Simulation summary

compound  symmetry  functional  calculated E_onset − Eg [eV]  direct absorption onset at α = 10 μm⁻¹ [eV]  direct absorption coefficient at 589 nm [per μm]  ideal solar cell efficiency for a 0.5 μm thick absorber with direct absorption only [%]
ordered Rb1.5K0.5UTe3  C2/m  r2SCAN+rVV10 shifted to the HSE06 gap  0.41  2.50  1.6  17.3
Tl3PaV2Te6  C2/m  r2SCAN+rVV10 shifted to the HSE06 gap  0.64  1.78  23  16.4
Nb4Ir5Sb5  I-4  r2SCAN shifted to the HSE06 gap  0.61  2.06  11  15.7
Li2NpSnCl8  P-1  r2SCAN+rVV10 shifted to the HSE06 gap  0.15  4.81  0.00  11.6